According to r2SCAN meta-GGA, Zr4NiZn (I422) has a bare plasma frequency ω_pl of 3.32 eV, a root-mean-square Fermi velocity of 2.64 ×10⁵ m/s, a λ × ρ_0 of 12.9 ×10⁻¹⁶ Ω m², an ω_p,min of 3.10 eV, a highest plasma frequency ω_p in any direction of 3.71 eV and a ρλ product along the best axis of 11.0 ×10⁻¹⁶ Ω m².
At the r2SCAN meta-GGA level, B2 Ca1 Co1 Ni1 (I-4m2) shows a bare plasma frequency ω_pl of 4.11 eV, a root-mean-square Fermi velocity of 4.92 ×10⁵ m/s, a λ × ρ_0 of 15.1 ×10⁻¹⁶ Ω m², an ω_p,min of 3.78 eV, a highest plasma frequency ω_p in any direction of 4.69 eV and a ρλ product along the best axis of 11.3 ×10⁻¹⁶ Ω m².
According to r2SCAN meta-GGA, B1 Rh6 Y2 (Fm-3m) has a bare plasma frequency ω_pl of 5.26 eV, a root-mean-square Fermi velocity of 4.98 ×10⁵ m/s and a λ × ρ_0 of 9.25 ×10⁻¹⁶ Ω m².
At the r2SCAN meta-GGA level, As1 N1 Zr2 (P63/mmc) shows a bare plasma frequency ω_pl of 3.07 eV, a root-mean-square Fermi velocity of 5.81 ×10⁵ m/s, a λ × ρ_0 of 31.9 ×10⁻¹⁶ Ω m², an ω_p,min of 2.71 eV, a highest plasma frequency ω_p in any direction of 3.24 eV and a ρλ product along the best axis of 28.3 ×10⁻¹⁶ Ω m².
According to r2SCAN meta-GGA, Cu1 Ga1 Mg1 (Pnma) has a bare plasma frequency ω_pl of 5.78 eV, a root-mean-square Fermi velocity of 8.49 ×10⁵ m/s, a λ × ρ_0 of 13.2 ×10⁻¹⁶ Ω m², an ω_p,min of 5.15 eV, a highest plasma frequency ω_p in any direction of 6.32 eV and a ρλ product along the best axis of 10.9 ×10⁻¹⁶ Ω m².
At the r2SCAN meta-GGA level, Nb4 Rh1 Ta3 (P4/mmm) shows a bare plasma frequency ω_pl of 5.73 eV, a root-mean-square Fermi velocity of 4.71 ×10⁵ m/s, a λ × ρ_0 of 7.77 ×10⁻¹⁶ Ω m², an ω_p,min of 4.46 eV, a highest plasma frequency ω_p in any direction of 6.26 eV and a ρλ product along the best axis of 6.42 ×10⁻¹⁶ Ω m².
At the r2SCAN meta-GGA level, Ag3 Ge1 O4 (P-43n) shows a bare plasma frequency ω_pl of 0.97 eV, a root-mean-square Fermi velocity of 1.28 ×10⁵ m/s, a λ × ρ_0 of 76.0 ×10⁻¹⁶ Ω m² and a current spin polarisation P of -95 %.
At the r2SCAN+rVV10 level, As1 Sb1 Sr1 (Cmm2) shows a bare plasma frequency ω_pl of 3.31 eV, a root-mean-square Fermi velocity of 6.35 ×10⁵ m/s, a λ × ρ_0 of 31.3 ×10⁻¹⁶ Ω m², an ω_p,min of 1.25 eV, a highest plasma frequency ω_p in any direction of 4.77 eV and a ρλ product along the best axis of 17.2 ×10⁻¹⁶ Ω m².
According to r2SCAN meta-GGA, Tm2CoGe2 (C2/m) has a bare plasma frequency ω_pl of 2.03 eV, a root-mean-square Fermi velocity of 2.54 ×10⁵ m/s, a λ × ρ_0 of 33.9 ×10⁻¹⁶ Ω m², an ω_p,min of 1.51 eV, a highest plasma frequency ω_p in any direction of 2.63 eV and a ρλ product along the best axis of 21.7 ×10⁻¹⁶ Ω m².
At the r2SCAN meta-GGA level, Sr2Ni3CuSb4 (P-4m2) shows a bare plasma frequency ω_pl of 3.90 eV, a root-mean-square Fermi velocity of 5.05 ×10⁵ m/s, a λ × ρ_0 of 17.5 ×10⁻¹⁶ Ω m², an ω_p,min of 3.18 eV, a highest plasma frequency ω_p in any direction of 4.22 eV and a ρλ product along the best axis of 15.0 ×10⁻¹⁶ Ω m².
At the r2SCAN meta-GGA level, Ba1 Pd2 Zn5 (Immm) shows a bare plasma frequency ω_pl of 4.87 eV, a root-mean-square Fermi velocity of 6.24 ×10⁵ m/s, a λ × ρ_0 of 14.0 ×10⁻¹⁶ Ω m², an ω_p,min of 4.23 eV, a highest plasma frequency ω_p in any direction of 5.54 eV and a ρλ product along the best axis of 10.5 ×10⁻¹⁶ Ω m².
At the r2SCAN meta-GGA level, Ba1 Mg1 Sr1 Zn1 (F-43m) shows a bare plasma frequency ω_pl of 3.61 eV, a root-mean-square Fermi velocity of 4.86 ×10⁵ m/s and a λ × ρ_0 of 19.4 ×10⁻¹⁶ Ω m².
At the r2SCAN meta-GGA level, Ni5 Sn3 (C2/c) shows a bare plasma frequency ω_pl of 3.66 eV, a root-mean-square Fermi velocity of 3.47 ×10⁵ m/s, a λ × ρ_0 of 13.9 ×10⁻¹⁶ Ω m², an ω_p,min of 3.16 eV, a highest plasma frequency ω_p in any direction of 3.92 eV and a ρλ product along the best axis of 12.7 ×10⁻¹⁶ Ω m².
According to r2SCAN meta-GGA, Ga1 Mg2 Si1 Sr1 (I4mm) has a bare plasma frequency ω_pl of 4.04 eV, a root-mean-square Fermi velocity of 7.48 ×10⁵ m/s, a λ × ρ_0 of 23.5 ×10⁻¹⁶ Ω m², an ω_p,min of 3.00 eV, a highest plasma frequency ω_p in any direction of 4.47 eV and a ρλ product along the best axis of 19.6 ×10⁻¹⁶ Ω m².
At the r2SCAN meta-GGA level, Ag1 Cu1 In2 Pd2 Zr2 (P-4m2) shows a bare plasma frequency ω_pl of 3.68 eV, a root-mean-square Fermi velocity of 5.09 ×10⁵ m/s, a λ × ρ_0 of 19.2 ×10⁻¹⁶ Ω m², an ω_p,min of 3.53 eV, a highest plasma frequency ω_p in any direction of 3.75 eV and a ρλ product along the best axis of 18.4 ×10⁻¹⁶ Ω m².
At the r2SCAN meta-GGA level, Ir9 Ta2 Ti1 (P4/mmm) shows a bare plasma frequency ω_pl of 5.07 eV, a root-mean-square Fermi velocity of 5.77 ×10⁵ m/s, a λ × ρ_0 of 12.2 ×10⁻¹⁶ Ω m², an ω_p,min of 4.73 eV, a highest plasma frequency ω_p in any direction of 5.24 eV and a ρλ product along the best axis of 11.5 ×10⁻¹⁶ Ω m².